DFT results

Task: estimate the r2SCAN meta-GGA result for Ho2Cu2O5 [Pna21].
Answer: distance to the next valence band of its spin 0.00 eV

Q: What does r2SCAN+U+rVV10 give for CsCd₂VCl₈ [P1̄, triclinic]?
A: The distance to the next valence band of its spin is 0.00 eV.

Q: What does r2SCAN+U+rVV10 give for MnPdCl₆ [P3̄1m, trigonal]?
A: The distance to the next valence band of its spin is 0.00 eV.

Task: estimate the r2SCAN+rVV10 result for Rb₂PuO₂Cl₄ [C2/m, monoclinic].
Answer: distance to the next valence band of its spin 0.33 eV

Q: What does r2SCAN+rVV10 give for Cs₃NpSe₄ [Cmmm, orthorhombic]?
A: The distance to the next valence band of its spin is 0.03 eV.

Q: What does r2SCAN+rVV10 give for Fr₂Mn₃S₄ [Ibam, orthorhombic]?
A: The distance to the next valence band of its spin is 0.02 eV.

Q: What does r2SCAN+rVV10 give for Cs₃Na₂PuBr₉ [P3̄m1, trigonal]?
A: The distance to the next valence band of its spin is 0.00 eV.

Task: estimate the r2SCAN+U result for Li₂AlCrO₄ [P2/m, monoclinic].
Answer: distance to the next valence band of its spin 0.08 eV

Q: What does r2SCAN+U give for ZnAlMoO₄ [Cmcm, orthorhombic]?
A: The distance to the next valence band of its spin is 0.00 eV.

Q: What does r2SCAN+rVV10 give for Na₂SrPuSe₄ [P2/m, monoclinic]?
A: The distance to the next valence band of its spin is 0.00 eV.

Task: estimate the r2SCAN+rVV10 result for K₂PdBr₅ [I4mm, tetragonal].
Answer: distance to the next valence band of its spin 0.65 eV

Task: estimate the r2SCAN+rVV10 result for MnSn₂SbSe₅ [Cmc2₁, orthorhombic].
Answer: distance to the next valence band of its spin 0.00 eV

Task: estimate the r2SCAN+U result for Sr3CoNb2O9 [C2/m].
Answer: distance to the next valence band of its spin 0.01 eV

Task: estimate the r2SCAN+U+rVV10 result for NaMnBr₂Cl [Cmcm, orthorhombic].
Answer: distance to the next valence band of its spin 0.00 eV

Q: What does r2SCAN meta-GGA give for NbFeRuGa [F-43m]?
A: The distance to the next valence band of its spin is 0.00 eV.

Task: estimate the r2SCAN meta-GGA result for SrFeOS [P2₁/m, monoclinic].
Answer: distance to the next valence band of its spin 0.00 eV

Task: estimate the r2SCAN meta-GGA result for CaMg₂MnS₄ [I4/mmm, tetragonal].
Answer: distance to the next valence band of its spin 0.26 eV

Q: What does r2SCAN meta-GGA give for CuMgP2O7 [P21/c]?
A: The distance to the next valence band of its spin is 0.00 eV.

Task: estimate the r2SCAN meta-GGA result for Fr₃NpF₆ [C2/m, monoclinic].
Answer: distance to the next valence band of its spin 0.18 eV

Q: What does r2SCAN+rVV10 give for Na₃SnCl₆ [R3, rhombohedral]?
A: The distance to the next valence band of its spin is 2.30 eV.

Task: estimate the r2SCAN+rVV10 result for La3AlCrSe7 [P1].
Answer: distance to the next valence band of its spin 0.01 eV

Task: estimate the r2SCAN+rVV10 result for Cs3GdO3 [C2/m].
Answer: distance to the next valence band of its spin 0.00 eV

Task: estimate the r2SCAN+U result for Ni2FeSbO6 [R3].
Answer: distance to the next valence band of its spin 0.00 eV

Q: What does r2SCAN+rVV10 give for C₂₄H₂₄MnN₆O₁₀ [P1̄, triclinic]?
A: The distance to the next valence band of its spin is 0.61 eV and the distance to the valence top of the other spin is 1.88 eV.